Calculated properties

| Formula | Space group | System | Functional | Remark | Isotropic component of the boron-11 hyperfine interaction [MHz] | b(¹¹B) (A∥ = a + 2b) [MHz] |
|---|---|---|---|---|---|---|
| boron nitride | #216 | substitutional C impurity at the N site complexed with a B monovacancy, charge -1, spin 1/2, about Cs symmetry, nucleus: B with 4 N at 1.50 to 1.58 Å, 1.5 Å from the atom with the most spin, mean of 2 alike | HSE | in a test radical the isotropic part was over 25% off the all-electron value | -14.0 | 1.89 |